DFT results

* InNa2 in No. 63: r2SCAN+rVV10 formation energy per atom -0.16 eV atom⁻¹
* SnLi in No. 198: r2SCAN meta-GGA formation energy per atom -0.23 eV atom⁻¹; vs observed: SnLi (ζ): formation enthalpy = -70.2 kJ/mol